DFT results

Compound  Space group  System  Functional  Remark  Bulk elastic modulus [GPa]  measured
WZrC2  P3m1  -  MACE-MPA-0 (machine-learned potential)  -  192  -
La2FeAlO6  C2/m  -  MACE-MPA-0 (machine-learned potential)  -  162  -
antifluorite K2Se  Fm-3m  -  PET-MAD-S 1.6 (machine-learned potential)  -  17  -
NiCu7  C2/m  -  EAM (force field)  -  146  -
Pb3ZrTi2O9  P-3m1  -  SevenNet-l3i5 (machine-learned potential)  -  112  -
zinc-blende InSb  F-43m  -  PET-OMat-S (machine-learned potential)  -  38  bulk modulus = 47 GPa (zincblende)
Li2VOsO6  R3  -  MACE-MPA-0 (machine-learned potential)  -  127  -
HfNiGe  F-43m  -  PET-OMat-S (machine-learned potential)  -  142  -
Ga3P2Sb  I-4m2  on the lattice of Ga3As2Sb  PBEsol  -  46  -
Ni4Cu5Sn3  P3m1  -  PET-OMat-S (machine-learned potential)  -  136  -
TlIn3P4  P3m1  -  SevenNet-0 (machine-learned potential)  -  54  -
ordered RbGeCl1.5I1.5  Pmmm  -  rev-vdW-DF2  -  23  -
BaSr2Hf3O9  P4/mmm  -  MACE-MPA-0 (machine-learned potential)  -  162  -
RbCdF3  Pm-3m  on the lattice of RbMnF3  SevenNet-0 (machine-learned potential)  -  100  unstrained RbCdF3 (cubic perovskite, Pm-3m): bulk modulus = 61.4 GPa (298 K, adiabatic, from single-crystal elastic constants, ultrasonic pulse)
fcc Ni  -  -  PBEsol  -  227  bulk modulus = 186 GPa (fcc)
NbW2ReS8  Pmm2  -  GFN1-xTB (tight binding)  doubtful: it relaxed to a cell whose proportions differ from the given one's by over 8%  51  -
CdZn2Sc2O6  R3m  -  MACE-MPA-0+D3(BJ) (machine-learned potential)  -  132  -
Au2FI  Amm2  -  PBE+D3(BJ)  -  40  -
Ca4SbBiO  I4mm  -  PBE  -  43  -
ordered SrZr0.5Ti0.5O3  P4/mmm  -  PBEsol  -  174  -
InBAs2  P-4m2  -  PET-OMat-S (machine-learned potential)  -  74  -
TaNbRu5Ir  Pmm2  -  PET-OMat-S (machine-learned potential)  -  262  -
K4SnP2  R-3m  -  PET-OMat-S (machine-learned potential)  -  13  -
SrTaNO2  Pmc21  -  r2SCAN+SOC  -  166  -
SnSSe  R3m  -  PET-OMat-S (machine-learned potential)  -  35  -
YScCo2Ga10  Pmmm  -  PET-OMat-S (machine-learned potential)  -  84  -
Ru  Fm-3m  -  PBE  -  318  Ru (hcp, P63/mmc): bulk modulus = 320.8 GPa
Li3VS4  P-43m  -  r²SCAN  -  13  -
ordered Si0.5Ge0.5  P3m1  -  r²SCAN  -  85  -
ordered HgS0.8Se0.2  Cm  -  PET-OMat-S (machine-learned potential)  -  47  -
B2NP  P-6m2  -  SevenNet-l3i5+D3(BJ) (machine-learned potential)  doubtful: it relaxed to a cell whose proportions differ from the given one's by over 8%  91  -
Cs2VPbBr6  Fm-3m  -  PET-OMat-S (machine-learned potential)  -  23  -